Calculated properties

Q: What does WC give for rhombohedral antimony (ε_biax = +3% in the (10-10) plane)?
A: The density of states within about 0.2 eV of the Fermi level is 0.105 states/eV per atom.

Q: What does mTASK give for Zr2As2S [I4/mmm]?
A: The density of states within about 0.2 eV of the Fermi level is 0.135 states/eV per atom.

Task: estimate the N12 result for Ba2Zn2SiPb [P-6m2].
Answer: density of states within about 0.2 eV of the Fermi level 0.417 states/eV per atom

Q: What does r2SCAN+rVV10 give for Ru8Ga [I4/mmm] (on the lattice of Cu8Ga)?
A: The density of states within about 0.2 eV of the Fermi level is 0.663 states/eV per atom.